Computed values

At the B2GP-PLYP-D3(BJ)//ωB97X-D3(BJ) level, the gas-phase dissociative ionization e⁻ + ZnMe(SMe) → ZnMe + SMe⁺ (rearranged) + 2 e⁻ (remark: not checked against measurements) shows a thermochemical threshold energy at 0 K of 11.26 eV.
At the B2GP-PLYP-D3(BJ)//ωB97X-D3(BJ) level, the gas-phase dissociative electron attachment e⁻ + SeH(OSiMe3) → SeH + OSiMe3⁻ (remark: not checked against measurements) shows a thermochemical threshold energy at 0 K of -0.25 eV.
According to ωB97M-V//ωB97X-D3(BJ), the gas-phase dissociative ionization e⁻ + PtHMe(cod) → PtHMe + cod⁺ + 2 e⁻ (cod: 1,5-cyclooctadiene) (remark: not checked against measurements) has a thermochemical threshold energy at 0 K of 11.13 eV.
According to B2GP-PLYP-D3(BJ)//ωB97X-D3(BJ), Cl⁺ fragment ion production via e⁻ + TeCl(NiPr₂) → Te(NiPr₂) + Cl⁺ + 2e⁻ in the gas phase (remark: not checked against measurements) has a thermochemical threshold energy at 0 K of 15.55 eV.
At the B2GP-PLYP-D3(BJ)//ωB97X-D3(BJ) level, the gas-phase dissociative ionization e⁻ + BH(tBu)2 → BH(tBu) + tBu⁺ + 2 e⁻ (remark: not checked against measurements) shows a thermochemical threshold energy at 0 K of 10.60 eV.
At the CCSD(T)//ωB97X-D3(BJ) level, the gas-phase dissociative electron attachment e⁻ + SiCl3(NHtBu) → SiCl2(NHtBu)⁻ + Cl (remark: not checked against measurements) shows a thermochemical threshold energy at 0 K of 2.51 eV.
At the PBE0-D3(BJ)//ωB97X-D3(BJ) level, the gas-phase ion-pair formation e⁻ + ZrF3(NMe2) → ZrF3⁻ + NMe2⁺ (rearranged) + e⁻ (remark: not checked against measurements) shows a thermochemical threshold energy at 0 K of 8.75 eV.
At the ωB97M-V//ωB97X-D3(BJ) level, the gas-phase dissociative ionization e⁻ + MnCp(CO)(NH3) → Mn(CO)(NH3) + Cp⁺ + 2 e⁻ (remark: not checked against measurements; a ground state's spin is unsure; spin-contaminated) shows a thermochemical threshold energy at 0 K of 11.55 eV.
According to ωB97M-V//ωB97X-D3(BJ), the gas-phase ion-pair formation e⁻ + IrCp(vtms)(CO) → IrCp(vtms)⁻ (rearranged) + CO⁺ + e⁻ (vtms: vinyltrimethylsilane) (remark: not checked against measurements) has a thermochemical threshold energy at 0 K of 15.39 eV.
At the CCSD(T)//ωB97X-D3(BJ) level, the gas-phase dissociative ionization e⁻ + BCl2(StBu) → BCl2 + StBu⁺ (rearranged) + 2 e⁻ (remark: not checked against measurements) shows a thermochemical threshold energy at 0 K of 10.87 eV.
According to ωB97M-V//ωB97X-D3(BJ), the NiPr₂⁻ + MoCl₅ fragmentation channel in DEA to gaseous MoCl₅(NiPr₂) (remark: not checked against measurements; spin-contaminated) has a thermochemical threshold energy at 0 K of 0.34 eV.
At the r²SCAN-D4//ωB97X-D3(BJ) level, the gas-phase dissociative ionization e⁻ + SiF3(iPr-amd) → SiF2(iPr-amd) + F⁺ + 2 e⁻ (iPr-amd: N,N'-diisopropylacetamidinato) (remark: not checked against measurements) shows a thermochemical threshold energy at 0 K of 24.26 eV.
At the r²SCAN-D4//ωB97X-D3(BJ) level, the gas-phase ion-pair formation e⁻ + ZrF(NMe2)2 → ZrF(NMe2)⁻ + NMe2⁺ (rearranged) + e⁻ (remark: not checked against measurements) shows a thermochemical threshold energy at 0 K of 9.29 eV.
According to B2GP-PLYP-D3(BJ)//ωB97X-D3(BJ), the gas-phase ion-pair formation e⁻ + RuH(iPr-amd)(CO)2 → RuH(CO)2⁻ + iPr-amd⁺ (rearranged) + e⁻ (iPr-amd: N,N'-diisopropylacetamidinato) (remark: not checked against measurements) has a thermochemical threshold energy at 0 K of 7.88 eV.
At the PBE0-D3(BJ)//ωB97X-D3(BJ) level, the gas-phase dissociative ionization e⁻ + Sc(NHMe)3 → Sc(NHMe)2⁺ + NHMe + 2 e⁻ (remark: not checked against measurements) shows a thermochemical threshold energy at 0 K of 9.32 eV.
According to ωB97M-V//ωB97X-D3(BJ), the gas-phase dissociative electron attachment e⁻ + SeH(NEt2) → Se(NEt2)⁻ + H (remark: not checked against measurements) has a thermochemical threshold energy at 0 K of 1.22 eV.